Simulation summary

Q: What does r2SCAN with semicore states give for a Ga atom (bonded to 4 O at 1.80 to 1.91 Å) in InGaZnO4 (amorphous, low density, 5.24 g/cm³) (melt-quench model no. 5, without defects) (remark: such values missed their lab check; a learned potential made the glass)?
A: The quadrupole interaction constant C_Q of the ⁷¹Ga nucleus is 19.7 MHz.